DFT results

With ωB97M-V//ωB97X-D3(BJ), we obtain for the gas-phase ion-pair formation e⁻ + RhOF → RhF⁺ + O⁻ + e⁻ (remark: not checked against measurements; unsure, as CCSD(T) disagrees) a thermochemical threshold Eth(0 K) of 11.63 eV.

Calculations on a 2-atom Ag cluster on monolayer WS2 (unreacted with the surface) with PBEsol (remark: the same calculation in r2SCAN+rVV10 missed its lab check) yield an energy of the heaped or upright form less the flat-lying form of -0.03 eV.

Calculations on a Ga atom (bonded to 4 O; 3.02 Å from the defect) at an O vacancy (charge +2; the missing O was bonded to 1 In, 1 Ga and 2 Zn; nearest metals Zn at 2.2 Å, Zn at 2.4 Å, In at 2.4 Å, Ga at 3.0 Å and In at 3.6 Å) in amorphous InGaZnO4 with r2SCAN (remark: not checked against measurements; a learned potential made the glass; includes a lasting rearrangement of the glass; without the cell's charged background, about 0.2 eV higher per unit of positive charge; with the core hole its sign may differ) yield an initial-state ΔBE(Ga 1s) vs. the Ga mean in the defect-free film of 0.47 eV and an initial-state Ga 1s core-level binding energy shift relative to the same atom in the defect-free structure of 0.27 eV.

Calculations on SiHF3 adsorbed on the Ni/Si termination of NiSi(111) with rev-vdW-DF2 yield a zero-point energy change on adsorption (ΔZPE) of 0.02 eV, a sum of net atomic Bader charges over the adsorbate of -0.05 e, a change in work function due to adsorption of one adsorbate per 1.16 nm² of 0.00 eV and a largest harmonic frequency of the adsorbed species of 2300 1/cm.

Calculations on substitutional Y solute on the B site at a coherent (111) twin boundary in BN (boron nitride) (F-43m, no. 216) (rotational twin, charge state 0) with r2SCAN yield a Bader charge of Y at the site nearest the fault plane of 1.90 e, a nearest-neighbour distance of Y at the site closest to the fault plane of 1.965 angstrom, an yttrium Bader net charge away from the fault (bulk-like site) of 1.89 e, a dNN(Y) far from the fault of 1.97 angstrom and a relaxation volume far from the fault of 18.3 Å^3.

Calculations on CaHfO3 (perovskite) (Pnma phase, (110) film biaxially strained by +2%) with r2SCAN+rVV10 (remark: not checked against measurements) yield a strain energy with respect to the stress-free structure of 26.8 meV per formula unit and an average in-plane normal stress (positive in tension) of 3.9 GPa.

With r2SCAN-D4//ωB97X-D3(BJ), we obtain for the gas-phase dissociative ionization e⁻ + Zn(acac) → Zn + acac⁺ (rearranged) + 2 e⁻ (acac: acetylacetonato) (remark: not checked against measurements) a thermochemical threshold Eth(0 K) of 10.29 eV.

Calculations on the reaction [C4H10O3Si]H* + MoO2Cl2 → [C4H10O3Si]MoO2Cl* + HCl at a full inhibitor layer of butyltrihydroxysilane (bound by Si(nBu)(OH)3 + NH2* → SiC4H11O3* + NH3; 3.4 per nm²), less one molecule per cell, on a-Si3N4 slab terminated by NH2 (4.3 nm⁻²) and NH (4.3 nm⁻²) (supercell area 1.16 nm², p_gas = 10 Pa) with transition-state theory on HSE06-D3(BJ)//r2SCAN+rVV10 (remark: not checked against measurements; its edge-sharing tetrahedra may be unusually reactive; one patch of a glass that a learned potential made; the reference layer relaxed to a lower form; the slab has a lower form; with estimated vibrations) yield a lg(k/s⁻¹) for the reaction starting from the adsorbed state, 400 °C of 4.6.

With ωB97M-V//ωB97X-D3(BJ), we obtain for gaseous SiCl2(C2H4) (name: dichloro(ethylene)silicon) (remark: not checked against measurements) a vertical ionization energy of 9.48 eV, an IE_ad of 8.52 eV and an adiabatic EA with rearrangement of the anion of 0.66 eV.

With PBEsol ΔSCF on r2SCAN+rVV10 geometries, we obtain for an O atom (bonded to H and C; donating an H bond to O) of intact adsorbed EtCOOH on p(2×1)-O/Mo(110) (0.5 ML, threefold hollow) (coverage = 0.89/nm2) (remark: its lab check passed, but had no case like this) a BE(O 1s) relative to the Fermi edge with single-line experimental calibration of 533.34 eV.

With PBEsol on r2SCAN+rVV10 geometries, we obtain for an unsupported 6-cation-layer (001) slab cleaved from ferroelectric o-HfO2 (Pca21) (c as the polar axis, uptake of 2 H2O per surface plus transfer of 1 H⁺ from the positive to the negative surface, cell area 26 Å²) (remark: not checked against measurements; sensitive to the arrangement of H) a vacuum level difference between the polar faces (positive minus negative) of 0.69 eV.

With RPBE//rev-vdW-DF2, we obtain for NO adsorbed on Cu(111) (remark: the same calculation in rev-vdW-DF2 missed its lab check on binding energies) a Gibbs adsorption energy within the harmonic approximation at 200 °C and 10 Pa of 0.53 eV, a Gibbs adsorption energy within the harmonic approximation at 300 °C and 10 Pa of 0.77 eV and a Gibbs adsorption energy within the harmonic approximation at 400 °C and 10 Pa of 1.01 eV.

With LAK, we obtain for La2PbPd2 (P4/mbm, no. 127) (r²SCAN geometry) a Fermi velocity averaged over the Fermi surface of 5.23 ×10⁵ m/s.

With r2SCAN + Landauer transport, we obtain for Mo substituting for Ti at the (011) twin boundary in C54 TiSi2 (3.53 solute atoms per nm², with a the shortest axis and c the longest) (remark: this method missed its lab check on pure metals' clean boundaries; the solute hardly binds there; the solute's site lies off the boundary plane; may not be converged) a ΔγGB (specific resistance change from the clean GB) of 0.625 fΩ m², an area-specific resistance of 1.45 fΩ m², a mean electron reflectivity of 47.0 % and a Landauer G/A of 0.3239 ×10¹⁵ S/m².

Calculations on the amorphous phase of In-Ga-Zn-O with 1:2:1 cation stoichiometry (no defects, quench #4) with r2SCAN ΔSCF (remark: such values missed their lab check; a learned potential made the glass) yield a change in mean BE(O 1s) − mean BE(In 3d) vs. crystalline In2O3 of 0.13 eV, a shift in the mean binding-energy separation (O 1s minus Ga 2p) with respect to crystalline β-Ga2O3 of -0.24 eV and a change in mean BE(O 1s) − mean BE(Zn 2p) vs. crystalline ZnO of -0.25 eV.

Calculations on *Ir(CH2CHCH2)3 + *H → *Ir(CH2CHCH2)2 + *CH3CHCH2 on the mixed Al/Ir-terminated IrAl(110) surface with RPBE//rev-vdW-DF2 (remark: only an estimate, as no saddle converged) yield an energy barrier measured from the isolated adsorbed reactants of 1.02 eV.